Computed values

formula & space group & case & method & result \\
\hline
GeSi$_{5}$C$_{5}$Sn & No. 156 & substitutional In impurity at the Si site (In$_\text{Si}$) (site 1 of 5), substituted fraction x = 1/15 & PBEsol & cell parameter a 3.263 Å; unit cell dimension c 16.77 Å; average distance from the impurity site to the 4 nearest atoms 2.217 Å; relative variation of the volume per atom 2.881 % \\
CuFeSe$_{2}$ & No. 129 & substitutional Co impurity at the Cu site (Co$_\text{Cu}$), doped with 25% cobalt & rev-vdW-DF2 & cell parameter a 3.671 Å; unit cell dimension c 11.07 Å; average distance from the impurity site to the 8 nearest atoms 2.475 Å; relative variation of the volume per atom 0.103 % \\
WSiO$_{4}$ & No. 65 & - & PBEsol & cell parameter a 6.364 Å; unit cell dimension b 6.602 Å; unit cell dimension c 2.680 Å; density ρ 8.139 g/cm^3; average nearest-neighbor distance ⟨d$_{NN}$⟩ 1.813 Å; mean separation ⟨d⟩ between tungsten and its 6 closest neighbors 2.023 Å \\
YN & No. 194 & substitutional Si impurity at the N site (Si$_\text{N}$), substituted fraction x = 1/24 & r²SCAN & cell parameter a 4.056 Å; unit cell dimension c 4.935 Å; average distance from the impurity site to the 5 nearest atoms 2.636 Å; relative variation of the volume per atom 2.520 % \\
Mg$_{2}$ZnO$_{3}$ & No. 164 & - & r²SCAN & cell parameter a 2.989 Å; unit cell dimension c 7.303 Å \\
Cd$_{5}$SeTe$_{4}$ & No. 8 & - & PBEsol & cell parameter a 7.824 Å; unit cell dimension b 4.529 Å; unit cell dimension c 18.60 Å; density ρ 5.858 g/cm^3; average nearest-neighbor distance ⟨d$_{NN}$⟩ 2.747 Å; mean separation ⟨d⟩ between selenium and its 4 closest neighbors 2.689 Å \\
α-Si$_{3}$N$_{4}$ & - & substitutional Ge impurity at the Si site (Ge$_\text{Si}$) (site 2 of 2), substituted fraction x = 1/12 & PBE & cell parameter a 7.854 Å; unit cell dimension c 5.685 Å; average distance from the impurity site to the 4 nearest atoms 1.836 Å; relative variation of the volume per atom 1.567 % \\
Ge$_{2}$SeTe & No. 156 & - & r²SCAN & cell parameter a 4.060 Å; unit cell dimension c 21.63 Å \\
Hg$_{2}$ZnTe$_{3}$ & No. 1 & substitutional Bi impurity at the Te site (Bi$_\text{Te}$) (site 5 of 6), substituted fraction x = 1/12 & r²SCAN & cell parameter a 4.467 Å; unit cell dimension b 7.946 Å; unit cell dimension c 12.03 Å; average distance from the impurity site to the 4 nearest atoms 2.782 Å; relative variation of the volume per atom 0.257 % \\
WSSe & No. 164 & - & PBE+D3(BJ) & cell parameter a 3.214 Å; unit cell dimension c 12.46 Å; density ρ 8.787 g/cm^3; average nearest-neighbor distance ⟨d$_{NN}$⟩ 2.452 Å; average layer-to-layer distance 6.229 Å \\
GeSiO$_{4}$ & No. 113 & substitutional N impurity at the O site (N$_\text{O}$) (next to 2 Ge and 1 Si), doped with 12.5% nitrogen & PBEsol & cell parameter a 4.321 Å; unit cell dimension c 5.634 Å; average distance from the impurity site to the 3 nearest atoms 1.869 Å; relative variation of the volume per atom 1.686 % \\
AuCuSn$_{2}$ & - & film, in (10$\bar{1}$0) orientation,, approximately 7 Å thick & PBEsol & cell parameter a 4.226 Å; unit cell dimension b 5.250 Å; average nearest-neighbor distance ⟨d$_{NN}$⟩ 2.638 Å; vertical height h between the lowest and highest atoms 5.673 Å \\